Calculated properties

low-density amorphous structure of InGaZnO<sub>4</sub> at 5.53 grams per cubic centimetre, Ga atom (bonded to 4 O at 1.79 to 1.92 Å), defect-free, quenched sample 8; LAK on r2SCAN geometries (remark: such values missed their lab check; a learned potential made the glass); gallium-71 quadrupolar coupling C_Q 26.4 MHz